Task: estimate the r²SCAN+rVV10 result for the etch step (*Ge)2(*GeH)Ge(OH) + HCl(g) → (*Ge)(*GeH)GeCl(OH) + *GeH (HCl breaking the Ge-Ge back bond) on Ge(100)-(2×1) saturated with coadsorbed OH and H (one of each per dimer, OH in a same-side arrangement along the row) (Ge with initial-state bonds to O at 1.80 Å and to Ge at 2.44, 2.45 and 2.52 Å, 2.45 Å bond cleaving, in a 1.28 nm² cell).
Answer: bond length d_Ge–Cl in the product for the bond formed in the reaction 2.19 Å and bond length d_Ge–H in the product for the bond formed in the reaction 1.54 Å